Calculated properties

* ordered K0.5Na0.5F (space group R-3m): PBEsol lowest ω_opt(Γ) (< 0 if imaginary) -90.16 cm-1, ⟨ε_∞⟩ 1.741, n_avg (long-wavelength limit, mean over directions) 1.320, optical anisotropy Δn (n_e − n_o) -0.008
* KZnAs (space group P-6m2): vdW-DF3-opt2 ΔH_f -0.51 eV per atom